When Li4P2O8·4H2O in P2_1/c is calculated with HSE06, the electronic part of the relative permittivity (ε_el) is 2.23, the index of refraction is 1.49, the birefringence magnitude is 0.041, the normal-incidence reflectivity from ε_∞ is 0.039 and the electronic dipole polarizability is 16.8 Å³ per formula unit.

We ran r²SCAN on Ba3Pt2ZrO9 in P6_3/mmc and found that its electronic part of the relative permittivity (ε_el) is 5.16, its lattice contribution to the permittivity ε_latt is 15.3, its index of refraction is 2.27, its birefringence magnitude is 0.187, its normal-incidence reflectivity from ε_∞ is 0.151 and its electronic dipole polarizability is 29.8 Å³ per formula unit.

When Ba2GeS3F2 in Pnma is calculated with r²SCAN, the electronic part of the relative permittivity (ε_el) is 3.96, the lattice contribution to the permittivity ε_latt is 5.22, the index of refraction is 1.99, the birefringence magnitude is 0.130, the normal-incidence reflectivity from ε_∞ is 0.110 and the electronic dipole polarizability is 21.8 Å³ per formula unit.

When SrVF5 in C2/c is calculated with HSE06, the electronic part of the relative permittivity (ε_el) is 2.09, the index of refraction is 1.44, the birefringence magnitude is 0.037, the normal-incidence reflectivity from ε_∞ is 0.033 and the electronic dipole polarizability is 7.15 Å³ per formula unit.

We ran HSE06 on Na4MgSi2Se6 in C2 and found that its electronic part of the relative permittivity (ε_el) is 4.68, its index of refraction is 2.16, its birefringence magnitude is 0.123, its normal-incidence reflectivity from ε_∞ is 0.135 and its electronic dipole polarizability is 40.3 Å³ per formula unit.

We ran HSE06 on CsMoO3(IO3) (cesium molybdenyl iodate) in Pna2_1 and found that its electronic part of the relative permittivity (ε_el) is 3.57, its index of refraction is 1.89, its birefringence magnitude is 0.068, its normal-incidence reflectivity from ε_∞ is 0.095 and its electronic dipole polarizability is 17.1 Å³ per formula unit.

We ran HSE06 on Li2Ti6O13 (lithium hexatitanate) in C2/m and found that its electronic part of the relative permittivity (ε_el) is 4.24, its index of refraction is 2.06, its birefringence magnitude is 0.229, its normal-incidence reflectivity from ε_∞ is 0.120 and its electronic dipole polarizability is 32.2 Å³ per formula unit.

We ran HSE06 on Ca3Sb2 (tricalcium diantimonide) in Pnma and found that its electronic part of the relative permittivity (ε_el) is 8.64, its index of refraction is 2.94, its birefringence magnitude is 0.080, its normal-incidence reflectivity from ε_∞ is 0.242 and its electronic dipole polarizability is 27.3 Å³ per formula unit.

When Ti6O11(OH)2 (protonated hexatitanate) in C2/m is calculated with r²SCAN, the electronic part of the relative permittivity (ε_el) is 4.62, the lattice contribution to the permittivity ε_latt is 16.1, the index of refraction is 2.15, the birefringence magnitude is 0.149, the normal-incidence reflectivity from ε_∞ is 0.133 and the electronic dipole polarizability is 33.2 Å³ per formula unit.

We ran HSE06 on BaSmCuS3 in Cmcm and found that its electronic part of the relative permittivity (ε_el) is 5.69, its index of refraction is 2.39, its birefringence magnitude is 0.156, its normal-incidence reflectivity from ε_∞ is 0.167 and its electronic dipole polarizability is 20.9 Å³ per formula unit.

When RbDyS2 in R-3m is calculated with r²SCAN and r²SCAN+rVV10, the electronic part of the relative permittivity (ε_el) is 4.51, the lattice contribution to the permittivity ε_latt is 6.53, the index of refraction is 2.12, the birefringence magnitude is 0.218, the normal-incidence reflectivity from ε_∞ is 0.129 and the electronic dipole polarizability is 13.8 Å³ per formula unit.

When Ba2Zn2ClF7 in P2_1/m is calculated with HSE06, the electronic part of the relative permittivity (ε_el) is 2.49, the index of refraction is 1.58, the birefringence magnitude is 0.035, the normal-incidence reflectivity from ε_∞ is 0.050 and the electronic dipole polarizability is 15.0 Å³ per formula unit.

We ran HSE06 on BiZnO3 in R3 and found that its electronic part of the relative permittivity (ε_el) is 5.58, its index of refraction is 2.36, its birefringence magnitude is 0.146, its normal-incidence reflectivity from ε_∞ is 0.164 and its electronic dipole polarizability is 9.14 Å³ per formula unit.

When rhombohedral Ca3SiO5 in R3m is calculated with r²SCAN, the electronic part of the relative permittivity (ε_el) is 3.04, the lattice contribution to the permittivity ε_latt is 6.51, the index of refraction is 1.74, the birefringence magnitude is 0.002, the normal-incidence reflectivity from ε_∞ is 0.073 and the electronic dipole polarizability is 11.8 Å³ per formula unit. Measurements on it find a refractive index of 1.722 (hexagonal, at 589 nm, in the basal plane) and a size of the birefringence of 0.006 (hatrurite, at 589 nm, approximate value, natural mineral).

We ran HSE06 on BaCu(CO3)F2 in P6_3/m and found that its electronic part of the relative permittivity (ε_el) is 2.85, its index of refraction is 1.69, its birefringence magnitude is 0.105, its normal-incidence reflectivity from ε_∞ is 0.066 and its electronic dipole polarizability is 9.03 Å³ per formula unit.

We ran HSE06 on Lu2O3 in R-3c and found that its electronic part of the relative permittivity (ε_el) is 3.73, its index of refraction is 1.93, its birefringence magnitude is 0.048, its normal-incidence reflectivity from ε_∞ is 0.101 and its electronic dipole polarizability is 7.73 Å³ per formula unit. In the lab, Lu2O3 (Ia-3) shows an electronic permittivity of 4 and a refractive index of 1.9349 (at 589 nm).

We ran HSE06 on Sc3IrO6 in R-3 and found that its electronic part of the relative permittivity (ε_el) is 4.49, its index of refraction is 2.12, its birefringence magnitude is 0.012, its normal-incidence reflectivity from ε_∞ is 0.129 and its electronic dipole polarizability is 15.1 Å³ per formula unit.

We ran r²SCAN+U and HSE06 on LiMnAsO4 (lithium manganese arsenate) in Pnma and found that its electronic part of the relative permittivity (ε_el) is 3.07, its lattice contribution to the permittivity ε_latt is 6.06, its index of refraction is 1.75, its birefringence magnitude is 0.015, its normal-incidence reflectivity from ε_∞ is 0.075 and its electronic dipole polarizability is 7.93 Å³ per formula unit.

When Ba2Ag5BiS6 in C2/m is calculated with r²SCAN (remark: has imaginary modes), the electronic part of the relative permittivity (ε_el) is 7.62, the index of refraction is 2.76, the birefringence magnitude is 0.251, the normal-incidence reflectivity from ε_∞ is 0.219, the electronic dipole polarizability is 54.5 Å³ per formula unit and the max. polar LO freq. is 330 1/cm.

When alpha-VO(TeO3) in P21/c is calculated with r²SCAN+U and HSE06, the electronic part of the relative permittivity (ε_el) is 4.92, the lattice contribution to the permittivity ε_latt is 8.76, the index of refraction is 2.22, the birefringence magnitude is 0.155, the normal-incidence reflectivity from ε_∞ is 0.143 and the electronic dipole polarizability is 10.4 Å³ per formula unit.

When Sc4Hf3O12 in P-1 is calculated with HSE06, the electronic part of the relative permittivity (ε_el) is 4.15, the index of refraction is 2.04, the birefringence magnitude is 0.027, the normal-incidence reflectivity from ε_∞ is 0.117 and the electronic dipole polarizability is 27.0 Å³ per formula unit.

We ran r²SCAN on BaY2PdO5 in P4/mbm and found that its electronic part of the relative permittivity (ε_el) is 5.05, its lattice contribution to the permittivity ε_latt is 18.3, its index of refraction is 2.25, its birefringence magnitude is 0.128, its normal-incidence reflectivity from ε_∞ is 0.148 and its electronic dipole polarizability is 17.1 Å³ per formula unit.

We ran HSE06 on SrTm2O4 in Pnma and found that its electronic part of the relative permittivity (ε_el) is 3.65, its index of refraction is 1.91, its birefringence magnitude is 0.042, its normal-incidence reflectivity from ε_∞ is 0.098 and its electronic dipole polarizability is 11.0 Å³ per formula unit.

When ScWO4 in Cmmm is calculated with r²SCAN+U and HSE06, the electronic part of the relative permittivity (ε_el) is 4.83, the lattice contribution to the permittivity ε_latt is 31.9, the index of refraction is 2.20, the birefringence magnitude is 0.246, the normal-incidence reflectivity from ε_∞ is 0.140 and the electronic dipole polarizability is 9.40 Å³ per formula unit.

When La2GeO4(CO3) in P-1 is calculated with r²SCAN, the electronic part of the relative permittivity (ε_el) is 3.57, the lattice contribution to the permittivity ε_latt is 10.6, the index of refraction is 1.89, the birefringence magnitude is 0.087, the normal-incidence reflectivity from ε_∞ is 0.095 and the electronic dipole polarizability is 16.2 Å³ per formula unit.

We ran HSE06 on ScPSe2S2 in P-1 and found that its electronic part of the relative permittivity (ε_el) is 5.82, its index of refraction is 2.41, its birefringence magnitude is 0.434, its normal-incidence reflectivity from ε_∞ is 0.171 and its electronic dipole polarizability is 20.9 Å³ per formula unit.

We ran HSE06 on Li2AgSb in F-43m and found that its electronic part of the relative permittivity (ε_el) is 14.6, its index of refraction is 3.82, its birefringence magnitude is 0.000, its normal-incidence reflectivity from ε_∞ is 0.342 and its electronic dipole polarizability is 14.2 Å³ per formula unit.

We ran r²SCAN on CsMoO2(NO3)3 in C2 and found that its electronic part of the relative permittivity (ε_el) is 2.50, its lattice contribution to the permittivity ε_latt is 3.17, its index of refraction is 1.58, its birefringence magnitude is 0.109, its normal-incidence reflectivity from ε_∞ is 0.051 and its electronic dipole polarizability is 19.8 Å³ per formula unit.

We ran HSE06 on Y2O2(CN2) (yttrium oxide carbodiimide) in P6_3/mmc and found that its electronic part of the relative permittivity (ε_el) is 3.64, its index of refraction is 1.91, its birefringence magnitude is 0.284, its normal-incidence reflectivity from ε_∞ is 0.097 and its electronic dipole polarizability is 10.9 Å³ per formula unit.

We ran r²SCAN and r²SCAN+rVV10 on Ta(NH3)3F5 in P2_1/c and found that its electronic part of the relative permittivity (ε_el) is 2.48, its lattice contribution to the permittivity ε_latt is 2.24, its index of refraction is 1.57, its birefringence magnitude is 0.034, its normal-incidence reflectivity from ε_∞ is 0.050 and its electronic dipole polarizability is 11.5 Å³ per formula unit.

We ran HSE06 on IO2 (diiodine tetroxide) in P2_1/c and found that its electronic part of the relative permittivity (ε_el) is 4.78, its index of refraction is 2.19, its birefringence magnitude is 0.368, its normal-incidence reflectivity from ε_∞ is 0.139 and its electronic dipole polarizability is 6.32 Å³ per formula unit.

We ran HSE06 on Bi2OS2 in P4/nmm and found that its electronic part of the relative permittivity (ε_el) is 12.6, its index of refraction is 3.56, its birefringence magnitude is 1.025, its normal-incidence reflectivity from ε_∞ is 0.315 and its electronic dipole polarizability is 20.6 Å³ per formula unit.